With the study of adsorption in HSE06+D4 (starting from r2SCAN's structures), we obtain for scheelite-type praseodymium orthoarsenate (001) (slab: large) an energy of adsorption of hydrogen from D4-corrected HSE06 of 0.903 eV.